r2SCAN with HSE06 band edges gives the silver self-interstitial (Ag(i)) in Na3AgO2 (Ibam, orthorhombic) (under the most favorable growth conditions for the defect) (remark: further charges may be stable) a formation energy with Fermi level at valence band top (charge +1) of 2.07 eV.
r2SCAN with HSE06 band edges predicts that fluorine on the oxygen site (F(O)) in Ba6Sc2Al4O15 (P2/c, monoclinic) (at (0.32, 0.18, 0.69), Wyckoff 4g, synthesis conditions most conducive to this defect) (remark: further charges may be stable) has a formation energy with Fermi level at valence band top (charge +1) of -3.52 eV.